HSE06 at r2SCAN's lattice run on hafnium zirconium oxide HfZrO₄ (Pc), pair made of C replacing O and W replacing Hf, polar orthorhombic phase, Hf and Zr in alternate (001) planes, charge 0, at a 3-fold site of O, C1 symmetry, local vibrational mode: the only one, mainly a stretch of W-C (remark: its lab check passed, but had no case like this) finished: harmonic frequency = 1103 cm-1
RPBE//rev-vdW-DF2 run on Al(CH₃)₃I on Al/Cu-terminated η2-CuAl(001) (axis setting b < c < a) (remark: the same calculation in rev-vdW-DF2 missed its lab check) finished: E_f (vs. Al(s), CH₄(g), HI(g), H₂(g)) = 0.45 eV
DFT-PBEsol run on α-cristobalite SiO2(101) with 4.9 single silanols per nm², band of the Si-O stretch of OH bonded to Si (mixed with the motion of the slab's own bonds; bend of OH bonded to Si; 2 modes per cell) at the reacting site before the step O-SiMe3* + GaMe3 → O-GaMe2* + SiMe4 (earlier: SiMe3(NMe2) binds at O-H and loses NMe2 as HNMe2), 1.6 nm² cell finished: mean internuclear distance r of the bonds taking part in the stretch = 1.634 Å
binary-encounter-Bethe (BEB) theory on G0W0 levels//ωB97X-D3(BJ) run on gaseous GaMe(hfac), name: (hexafluoroacetylacetonato)(methyl)gallium (remark: this method missed its lab check) finished: peak value of the total electron ionisation cross-section Q_ion = 24.2 Å²
DFT-PBEsol run on titanium nitride TiN (Fm-3m), type-B close-packed step edge with a triangular microfacet on the Ti-terminated (111) face, monolayer-high unreconstructed step from the (221) vicinal surface, terrace width 8.6 Å, most stable edge termination in PBEsol for μ midway between the elemental limits, lowest-coordinated edge atom Ti (CN 3), N excess of 0.67 atoms per step period over bulk plus terraces finished: relaxation-induced lowering of the step energy E_step per repeat unit along the edge = 375 meV, number of extra broken bonds per step period relative to the terraces (2.53 Å cutoff) = 0.00, period along the step edge = 2.98 Å, height difference between adjacent terraces = 2.43 Å
ωB97M-V/C-PCM//B3LYP-D4 run on the aqueous cleavage of the P-O bond of PO(OH)2-OSi(OH)3 (a cluster model of phosphosilicate glass) by HF, 3 further explicit waters, etchant at 1 mol/L, an alternative to the lowest path found, associative path (remark: this method missed its lab check) finished: ΔG‡(25 °C, largest rise from reactants or any earlier minimum) = 129.3 kJ mol⁻¹
DFT-r2SCAN run on amorphous Ga-Zn oxide (Ga:Zn = 1:1), O atom (bonded to 3 Ga; 2.67 Å from the defect) at an O vacancy holding two H (charge 0; as two H on metals; the missing O was bonded to 2 Ga and 1 Zn; nearest metals Ga at 1.8 Å, Ga at 2.1 Å, Zn at 2.1 Å, Ga at 3.5 Å and Zn at 3.7 Å) (remark: not checked against measurements; a learned potential made the glass; with the core hole its sign may differ) finished: O 1s XPS binding energy shift (initial-state approximation) referenced to the mean of all O sites in the defect-free film = 0.20 eV, initial-state O 1s core-level shift (CLS) from the same atom's binding energy in the pristine structure = 0.15 eV
rev-vdW-DF2 run on Si(111), with one OH on each top Si atom, band of the O-H stretch of hydrogen-bonded OH bonded to Si (2 modes per cell) at the reacting site after the step O-H* + MoO2Cl2 → O-MoO2Cl* + HCl, 1.2 nm² cell (remark: not checked against measurements; an idealized termination; the product may have lower forms) finished: IR intensity per cell with the field normal to the surface = 91 km/mol